{"compound": "antipolar orthorhombic (Pbca) Hf0.5Zr0.5O2 with Si on 3.12% of cation sites and uncompensated O vacancies on 3.12% of O sites", "system": "fully relaxed, single Zr16Hf15SiO62 SQS", "method": "r²SCAN", "remark": "not checked against measurements; an electronic state is unsure", "shortest axis of the pseudocubic unit cell [angstrom]": 5.025, "intermediate pseudocubic lattice parameter [angstrom]": 5.052, "long-axis lattice parameter of the pseudocubic cell [angstrom]": 5.253}
{"compound": "(Ga, V):ZrO2, antipolar orthorhombic Pbca, Ga/(all cations) = 6.25%, V/(all cations) = 6.25%", "system": "fully relaxed, single Zr28Ga2V2O64 SQS", "method": "r2SCAN+rVV10", "remark": "not checked against measurements", "shortest axis of the pseudocubic unit cell [angstrom]": 4.988, "intermediate pseudocubic lattice parameter [angstrom]": 5.057, "long-axis lattice parameter of the pseudocubic cell [angstrom]": 5.217}